[ωB97M-V//r2SCAN+rVV10] H-terminated Ge(001)-(2×1), reaction GaCH3(g) + H* → GaH(CH3)* (insertion in a surface bond) at a surface Ge atom, 2.56 nm² cell (remark: not checked against measurements; a lower path may exist): energy barrier measured from the adsorbed state = 0.97 eV, TS energy vs. separated reactants = 0.69 eV, energy barrier of the reverse step = 1.94 eV
[RPBE//r2SCAN+rVV10] α-quartz SiO2(0001) with 9.7 geminal silanols per nm², etch step (*O)SiF3 + ClF3(g) → *OClF2 + SiF4(g) (ClF3 breaking the last Si-O back bond; once the site has reacted with 1 HF), 1.44 nm² cell (remark: r2SCAN+rVV10 missed its lab check on barriers; a lower path may exist): activation energy Ea with respect to the adsorbed reactant state = 2.13 eV, ETS (relative to separated reactants) = 2.04 eV, activation energy of the reverse reaction starting from the adsorbed products = 2.02 eV
[HSE06-D3(BJ)//r2SCAN+rVV10] amorphous Si3N4 surface terminated with 4.3 NH2 and 4.3 NH per nm², etch step (*N)Si(OH)3 + H2O(g) → *NH + Si(OH)4(g) (H2O breaking the last Si-N back bond; once the site has reacted with 2 H2O), at the Si that starts bonded to O at 1.63, O at 1.64, O at 1.64 and N at 1.71 Å, whose 1.71 Å bond breaks, 1.16 nm² cell (remark: r2SCAN+rVV10 missed its lab check on barriers; its edge-sharing tetrahedra may be unusually reactive; one patch of a glass that a learned potential made; one site of one small amorphous model; the surface is metastable, as it has a lower form): activation energy Ea with respect to the adsorbed reactant state = 1.67 eV, ETS (relative to separated reactants) = 1.06 eV, activation energy of the reverse reaction starting from the adsorbed products = 1.08 eV
[r2SCAN+rVV10] Si(100)-(2×1), with one H on each dimer atom, reaction Si-H* + VO(OiPr)3 → Si-VO(OiPr)2* + iPrOH (ligand exchange on a hydrogen-ended surface), 1.18 nm² cell (remark: not checked against measurements; crowded by its periodic images): energy barrier measured from the adsorbed state = 1.53 eV, TS energy vs. separated reactants = 0.87 eV, reverse reaction barrier relative to the adsorbed product state = 0.54 eV, overall activation energy, largest rise from any state to a later one, with desorption included = 1.53 eV